Simulation summary

We ran SevenNet-l3i5 (machine-learned potential) on Ca6SiGeO2 in Fm-3m (remark: doubtful: the cell and its end members may not have kept one structure) and found that its energy of mixing from Ca3GeO and Ca3SiO in the Pm-3m structure is 0.975 meV/atom.